Computed values

Cu (copper) (Fm$\bar{3}$m), substitutional Ta-Cl pair (both on Cu sites), 108-site supercell, 4.01 Å apart, on lattice sites 3.57 Å apart, sharing no host neighbours; r²SCAN; minimum Cl-Cu distance: 2.39 Å; Cl off-site displacement: 0.40 Å